Simulation summary

We ran DFT-r2SCAN on Pd13In3 (Amm2) and found that its ΔE_f is -0.35 eV atom⁻¹.
When tetragonal CsCoBr4 (I4_122, no. 98) is calculated with r2SCAN+U+rVV10, the ΔE_f is -0.89 eV atom⁻¹.
When monoclinic KSb2F7 (P2_1/c, no. 14) is calculated with r2SCAN+rVV10, the ΔE_f is -2.68 eV atom⁻¹.
When cubic Rb2TlRhBr6 (Fm-3m, no. 225) is calculated with r2SCAN+rVV10, the ΔE_f is -1.19 eV atom⁻¹.
We ran DFT-r2SCAN on cubic GaAlSn (F-43m, no. 216) and found that its ΔE_f is 0.14 eV atom⁻¹.
When La3Mg7Al4 (C2/m) is calculated with DFT-r2SCAN, the ΔE_f is -0.25 eV atom⁻¹.
When trigonal Ba3BiFe2O8 (P-3m1, no. 164) is calculated with r2SCAN+U, the ΔE_f is -2.19 eV atom⁻¹.
We ran r2SCAN+U+rVV10 on cubic Cs2RbNiCl6 (Fm-3m, no. 225) and found that its ΔE_f is -1.63 eV atom⁻¹.
When MnCu14Ge (Amm2) is calculated with DFT-r2SCAN, the ΔE_f is 0.01 eV atom⁻¹.
When cubic MgZrPdCu (F-43m, no. 216) is calculated with DFT-r2SCAN, the ΔE_f is -0.42 eV atom⁻¹.
We ran r2SCAN+rVV10 on monoclinic Ba2LaUS6 (P2_1/c, no. 14) and found that its ΔE_f is -2.22 eV atom⁻¹.
We ran r2SCAN+U+rVV10 on rhombohedral Li2TlCrBr6 (R3, no. 146) and found that its ΔE_f is -1.22 eV atom⁻¹.
We ran r2SCAN+rVV10 on rhombohedral MgSb2Te4 (R-3m, no. 166) and found that its ΔE_f is -0.37 eV atom⁻¹.
When hexagonal Zr3Ti3GaSb2 (P-62m, no. 189) is calculated with DFT-r2SCAN, the ΔE_f is -0.72 eV atom⁻¹.
When rhombohedral ZrMnZn17 (R3m, no. 160) is calculated with DFT-r2SCAN, the ΔE_f is -0.09 eV atom⁻¹.
We ran DFT-r2SCAN on monoclinic Ag2HgTcF8 (P2/m, no. 10) and found that its ΔE_f is -1.83 eV atom⁻¹.